diffusion of the interstitial F along the coincidence interface of Al3Sc(111) with Ta-terminated WC-type TaN(0001), matched at 1:4 surface cells, rotated by 0°, TaN strained by -1.6% and -1.6%
functional: DFT (PBEsol)
remark: the same calculation in r2SCAN missed its lab check; an idealized interface
migration barrier along [10-1]: 0.49 eV
migration barrier along [-12-1]: 0.49 eV
lowest activation energy for migration along the boundary minus that in the bulk: -0.01 eV
migration barrier in the easiest direction minus the bulk's, plus the segregation energy: -0.24 eV

amorphous gallium zinc oxide with an atomic Ga:Zn ratio of 1:5, Ga atom (bonded to 4 O at 1.83 to 1.91 Å), no defects, quench #6
functional: LAK on r2SCAN geometries
remark: such values missed their lab check; a learned potential made the glass
⁷¹Ga quadrupole coupling C_Q (eQV_zz/h): 7.3 MHz

TiN in Fm-3m, ordered alloy formed by replacing 1 out of every 8 N atoms with B, neutral Ti8N7B cell of symmetry Fm-3m, in tension along [100], other stresses relaxed
functional: DFT (r2SCAN)
Cauchy stress at 1% tensile strain: 4.92 GPa
Cauchy stress at 2.5% tensile strain: 11.3 GPa
Cauchy stress at 5% tensile strain: 19.7 GPa
Cauchy stress at 7.5% tensile strain: 25.5 GPa
Cauchy stress at 10% tensile strain: 29.0 GPa
Cauchy stress at 12.5% tensile strain: 30.5 GPa

alpha-Al2O3, interstitial Co (Co_{i}), charge +1, spin 1, about S6 symmetry, nucleus: Al with 6 O at 1.83 to 2.03 Å, 2.81 Å from the atom with the most spin, mean of 6 alike
functional: hybrid DFT (HSE06)
remark: the isotropic part lacks core polarization
isotropic hyperfine parameter a for ²⁷Al: -0.70 MHz
axial part b of the aluminum-27 hyperfine interaction (A∥ = A_iso + 2b): 0.85 MHz